WAlSe4 in C2/m / LDA / mean atomic volume 20.1 Å³/atom